interstitial oxygen in amorphous Ga₂O₃, at a site where it rests at charge 0 as a peroxide ion, with O bonded to Ga at 1.93 Å, Ga at 2.05 Å, and O bonded to Ga at 1.85 Å, Ga at 2.02 Å
functional: HSE06 (relaxed in HSE06)
remark: a learned potential made the glass; not checked against measurements, and a related check on crystals missed; one site in one model
effective electron–electron correlation energy U: -0.76 eV

HfO₂/nitrided SiO₂/Si(001), O atom (bonded to 2 Si at 1.62 to 1.72 Å with an angle of 144°; 3.4 Å from the defect's centre; 1.2 Å into the amorphous SiO2 from the Si/SiO2 interface at the channel's lower face) at a Si dangling bond (backed by three Si) (charge -1; 0.2 Å into the Si from the Si/SiO2 interface at the channel's lower face) in a stack
functional: HSE06 ΔSCF
remark: atoms' shifts narrowly missed their lab check; one small model of the interface
defect-induced shift in the O 1s binding energy of the same atom: -0.52 eV

the aqueous cleavage of the Si-O bond of Si(CH=CH2)(OH)2-OSiH3 (a cluster model of a low-k film or a silane's monolayer) by H3PO4, 3 further explicit waters, etchant at 1 mol/L, associative path
functional: ωB97M-V/C-PCM//B3LYP-D4
remark: this method missed its lab check; in ωB97M-V/SMD it lies below a neighboring minimum, so is no barrier from that side
free energy of the third transition state (Si-O bond breaking) with respect to the isolated reactants at 25 °C: 59.9 kJ/mol

O interstitial in amorphous Ga-Zn-O (Ga:Zn = 5:1), at a site where it rests at charge 0 as a peroxide ion, with O bonded to Ga at 1.88 Å, Zn at 2.33 Å, and O bonded to Ga at 1.96 Å, Zn at 2.05 Å, Fermi level at the conduction band minimum, against ½O2
functional: DD-PBE0
remark: a learned potential made the glass; not checked against measurements, and a related check on crystals missed; a single hole may be bound too weakly; one site in one model
energy required to form the defect in charge state -1: 0.01 eV

zinc blende SiGe, pair made of the oxygen interstitial and a boron atom occupying a germanium lattice site, an ordered alloy, in its lowest form at each charge
functional: HSE06
remark: not checked against measurements
relaxation volume of the defect with charge -1, electron chemical potential at the VBM: -4.9 Å^3
relaxation volume in charge state -1 with the Fermi level at the conduction band minimum: -2.1 Å^3
strain derivative of the defect formation energy, dE_f/dε, for biaxial tension in the (001) plane, q = -1, EF at the VBM: 33 meV/%
minimum ∂E_form/∂ε over orientations, uniaxial tension along [110] with lateral relaxation, charge state -1, Fermi level at Ev: -39 meV/%
upper limit over orientations of the formation energy vs. tensile strain slope, uniaxial stress along [110], charge -1, Fermi energy at the valence band edge: 71 meV/%

bare Si(100), with buckled dimers (p(2×2)), etch step CH2F2(g) → CH2F (on 1 Si) + F (on 1 Si) (CH2F2 breaking its C-F bond), 1.18 nm² cell
functional: HSE06-D3(BJ)//r2SCAN+rVV10
remark: not checked against measurements
adsorption energy of the pre-reaction complex (negative if exothermic): -0.22 eV
ΔE_rxn (separated reactants → product, best site found): -3.08 eV

gaseous NbOCl, name: chlorooxoniobium
functional: ωB97M-V//ωB97X-D3(BJ)
remark: the singlet is spin-contaminated, so the true gap is probably about twice this
singlet energy relative to the triplet (without ZPE): 0.28 eV

monoclinic HfO₂ (space group P2₁/c, #14), iridium interstitial, net spin 0 μB at charge +3 and 1 μB at charge +2
functional: r2SCAN
remark: this method missed its lab check
(+3/+2) defect level above the top of the valence band: 1.14 eV
(+3/+2) defect level below the bottom of the conduction band: 3.45 eV